A (1 0 0) slab of CuPt$_{2}$ [Pnma, #62] (t$_{film}$ = 7.6 Å) was studied in DFT (r2SCAN), where its density of states within about 0.2 eV of the Fermi energy equals 0.944 states/eV per atom.